| Compound | Symmetry | Case | Method | Remark | ΔE_overall per atom removed [eV] |
|---|---|---|---|---|---|
| CdF₂(111) | - | reaction Cd* + 2 F* + TMEDA(g) → Cd vacancy + CdF2(TMEDA)(g) (TMEDA = tetramethylethylenediamine) at a top Cd atom (originally bonded to 7 F), surface unit cell of 1.50 nm² | ωB97M-V//r2SCAN+rVV10 | not checked against measurements | 3.09 |
| MnCl₂(101̄4) | - | reaction Mn* + 2 Cl* + N2H4(g) → Mn vacancy + MnCl2(N2H4)(g) at a top Mn atom (originally bonded to 5 Cl), surface unit cell of 1.58 nm² | ωB97M-V//r2SCAN+rVV10 | not checked against measurements | 1.92 |
| fluorinated anatase TiO₂(101) surface bearing 10.3 F per nm² | - | reaction Ti* + 4 F* + 4 SiI4(g) → Ti vacancy + TiI4(g) + 4 SiFI3(g) at a top Ti atom (originally bonded to 4 O and 2 F), surface unit cell of 1.16 nm² | HSE06-D3(BJ)//r2SCAN+rVV10 | r2SCAN+rVV10 missed its lab check on which materials etch | 2.91 |
| rutile SnO₂(110) fluorinated to a coverage of 9.3 F atoms/nm² | - | reaction Sn* + 4 F* + N2H4(g) → Sn vacancy + SnF4(N2H4)(g) at a top Sn atom (originally bonded to 5 O and 1 F), surface unit cell of 1.29 nm² | ωB97M-V//r2SCAN+rVV10 | not checked against measurements; sensitive to the slab's thickness | 4.65 |
| bulk solid phase of Y₂O₃ | Ia-3 | etch reaction 1/2 Y2O3(s) + 3 HCl(g) + THF(g) → YCl3(THF)(g) + 1.5 H2O(g) | HSE06-D3(BJ)//r2SCAN+rVV10 | only r2SCAN+rVV10 has a lab check's verdict | -0.33 |
| α-AlF3(11-20) | - | reaction Al* + 3 F* + SiI4(g) → Al vacancy + AlF2I(g) + SiFI3(g) at a top Al atom (originally bonded to 5 F), 1.39 nm² cell | rev-vdW-DF2//r2SCAN+rVV10 | r2SCAN+rVV10 missed its lab check on which materials etch | 3.37 |
| bulk solid phase of InF₃ | R-3c | etch reaction InF3(s) + Hacnac(g) → InF2(acnac)(g) + HF(g) (acnac = 4-iminopent-2-en-2-olate) | r2SCAN+rVV10 | - | 2.70 |
| β-ZrF4(100) with one added ZrF4 unit | - | reaction Zr* + 4 F* + NMe3(g) → ZrF4(NMe3)(g) at the added Zr atom (originally bonded to 6 F), 1.54 nm² cell | ωB97M-V//r2SCAN+rVV10 | not checked against measurements | 0.82 |
| (0001) surface of fluorinated α-Al₂O₃, 15.3 F atoms/nm² | - | reaction Al* + 3 F* + 3 CH3SH(g) → Al vacancy + Al(SCH3)3(g) + 3 HF(g) at a top Al atom (originally bonded to 3 O and 3 F), surface unit cell of 1.37 nm² | ωB97M-V//r2SCAN+rVV10 | r2SCAN+rVV10 missed its lab check on which materials etch | 6.96 |
| bulk solid phase of PdCl₂ | Pnnm | etch reaction PdCl2(s) + 2 H2(g) → PdH2(g) + 2 HCl(g) | r2SCAN+rVV10 | - | 3.41 |
| bulk CuBr | F-43m | etch reaction CuBr(s) + NH3(g) → CuBr(NH3)(g) | r2SCAN+rVV10 | - | 0.60 |
| amorphous-state HfF₄ | - | reaction Hf* + 4 F* + 4 SiH4(g) → Hf vacancy + HfH4(g) + 4 SiH3F(g) at a top Hf atom (originally bonded to 6 F), surface unit cell of 1.39 nm² | r2SCAN+rVV10 | this method missed its lab check on which materials etch; one site of one small amorphous model | 7.99 |
| bulk solid phase of ZnF₂ | P42/mnm | etch reaction ZnF2(s) + 2 THF(g) → ZnF2(THF)2(g) | rev-vdW-DF2//r2SCAN+rVV10 | only r2SCAN+rVV10 has a lab check's verdict | 0.78 |
| fluorinated m-HfO₂(1̄11), F areal density 18.3 × 10¹⁴ cm⁻² | - | reaction Hf* + 4 F* + H(Me2amd)(g) → Hf vacancy + HfF3(Me2amd)(g) + HF(g) (Me2amd = N,N'-dimethylacetamidinate) at a top Hf atom (originally bonded to 6 F; already out on the surface, 6.3 Å from its lattice site), for a reconstructed variant of the surface, lateral cell area 1.31 nm² | rev-vdW-DF2//r2SCAN+rVV10 | r2SCAN+rVV10 missed its lab check on which materials etch; the surface has many rebuilt forms, and lower ones may exist; the surface is metastable, as it has a lower form | 2.26 |
| bulk solid phase of ScF₃ | Pm-3m | etch reaction ScF3(s) + 3 Hacnac(g) → Sc(acnac)3(g) + 3 HF(g) (acnac = 4-iminopent-2-en-2-olate) | rev-vdW-DF2//r2SCAN+rVV10 | only r2SCAN+rVV10 has a lab check's verdict | 3.18 |
| amorphous-state HfOF₂ | - | reaction Hf* + 4 F* + 2 H2(g) → Hf vacancy + HfH2F2(g) + 2 HF(g) at a top Hf atom (originally bonded to 6 F), surface unit cell of 1.39 nm² | rev-vdW-DF2//r2SCAN+rVV10 | r2SCAN+rVV10 missed its lab check on which materials etch; one site of one small amorphous model | 6.63 |
| LaCl₃(101̄0) | - | reaction La* + 3 Cl* + iPrOH(g) → La vacancy + LaCl2(OiPr)(g) + HCl(g) at a top La atom (originally bonded to 8 Cl), surface unit cell of 1.96 nm² | RPBE//r2SCAN+rVV10 | r2SCAN+rVV10 missed its lab check on which materials etch | 2.62 |
| bulk AgCl | Fm-3m | etch reaction AgCl(s) + THF(g) → AgCl(THF)(g) | HSE06-D3(BJ)//r2SCAN+rVV10 | only r2SCAN+rVV10 has a lab check's verdict | 1.48 |
| bulk solid phase of SnF₄ | I4/mmm | etch reaction SnF4(s) + 4 CF3COOH(g) → Sn(CF3COO)4(g) + 4 HF(g) | r2SCAN+rVV10 | - | 1.79 |
| NiCl2(10-14) | - | reaction Ni* + 2 Cl* + Hacnac(g) → Ni vacancy + NiCl(acnac)(g) + HCl(g) (acnac = 4-iminopent-2-en-2-olate) at a top Ni atom (originally bonded to 5 Cl), 1.44 nm² cell | HSE06-D3(BJ)//r2SCAN+rVV10 | r2SCAN+rVV10 missed its lab check on which materials etch; another spin state is close in energy | 2.95 |
| YF3(010) with one added YF3 unit | - | reaction Y* + 3 F* + 3 Sn(acac)2(g) → Y(acac)3(g) + 3 SnF(acac)(g) at the added Y atom (originally bonded to 6 F), 1.66 nm² cell | rev-vdW-DF2//r2SCAN+rVV10 | r2SCAN+rVV10 missed its lab check on which materials etch | 1.09 |
| bulk BaF2 | Fm-3m | etch reaction BaF2(s) + 2 HCl(g) → BaCl2(g) + 2 HF(g) | r2SCAN+rVV10 | - | 3.56 |
| CoF2(110) | - | reaction Co* + 2 F* + 2 SiCl4(g) → Co vacancy + CoCl2(g) + 2 SiFCl3(g) at a top Co atom (originally bonded to 5 F), 1.25 nm² cell | rev-vdW-DF2//r2SCAN+rVV10 | r2SCAN+rVV10 missed its lab check on which materials etch; its electronic state is in doubt | 1.33 |
| bulk solid phase of GaF₃ | R-3c | etch reaction GaF3(s) + 3 Hdmae(g) → Ga(dmae)3(g) + 3 HF(g) (dmae = 2-dimethylaminoethoxide) | HSE06-D3(BJ)//r2SCAN+rVV10 | only r2SCAN+rVV10 has a lab check's verdict | 1.86 |